Compound, Symmetry, System, Functional, Remark, Surface energy per unit area [J/m^2]
Mn4OsPd27 (110) surface, Pm-3m, -, r2SCAN meta-GGA, -, 1.81
(SF6)(F2), C2/m, (201) surface, r²SCAN+rVV10, -, 0.10
GaRu3Sc4 (411) surface, Im-3m, -, r2SCAN meta-GGA, -, 1.89
Al4Cu3O12Y (100) surface, Im-3, -, r2SCAN meta-GGA, -, 3.26
Ba6Ag5, Immm, (121) surface, r2SCAN meta-GGA, -, 0.43
ordered Cs0.25Rb0.75CdCl3 (021) surface, Pm, -, r²SCAN+rVV10, -, 0.36
Ag2GaAlTe4, I-4, (110) surface, r²SCAN+rVV10, perhaps lowered by a distortion, 0.59
Ag6Bi5Cl36Cs12I (001) surface, C2/m, -, r2SCAN meta-GGA, -, 0.17
CsIn2SbSe2, P-4m2, (112) surface, r²SCAN+rVV10, -, 0.43
Ni7PdSi8 (11-2) surface, P-1, non-spin-polarized, r2SCAN meta-GGA, -, 1.74
strontium metatantalate (100) surface, Fm-3m, -, r2SCAN meta-GGA, -, 1.19
FeGeIrRu (001) surface, P2_1/m, -, r2SCAN meta-GGA, -, 1.80
Ba12HgO18Pt5 (1-10) surface, P-1, -, r2SCAN meta-GGA, -, 0.66
Os2Re3Sc2Zr (11-20) surface, R-3m, -, r2SCAN meta-GGA, -, 2.63
CoFeSi2 (110) surface, P2_1, -, r2SCAN meta-GGA, -, 2.23
double perovskite La2LiO6Ru (011) surface, -, -, r2SCAN meta-GGA, -, 0.97
CoGeO5Rh (102) surface, P2_1/c, non-spin-polarized, r2SCAN meta-GGA, -, 1.42
Ge3Th4 (110) surface, I-43d, -, r2SCAN meta-GGA, -, 1.33
copper metavanadate (110) surface, Pbam, -, r²SCAN+U+rVV10, -, 0.25
Cd4Re25 (310) surface, I-43m, -, r2SCAN meta-GGA, -, 2.91
AgC2GaO6 (0001) surface, R-3, -, r²SCAN+rVV10, -, 0.64
ordered Hg0.25Zn0.75S (230) surface, Pmn2_1, -, r2SCAN meta-GGA, -, 0.40
AsLaS (100) surface, Pnma, -, r2SCAN meta-GGA, -, 0.68
X1 phase yttrium orthosilicate (10-2) surface, -, -, r2SCAN meta-GGA, -, 0.90